Simulation summary

Task: estimate the DFT-r2SCAN result for Ba on Ga's site in wurtzite GaN (P63mc).
Answer: nearest-neighbor Ba-N distance (charge state 0) 2.36 Å, magnitude of the Ba displacement from its lattice site for defect charge 0 0.26 Å, nearest-neighbor Ba-N distance (charge state -1) 2.41 Å and magnitude of the Ba displacement from its lattice site for defect charge -1 0.20 Å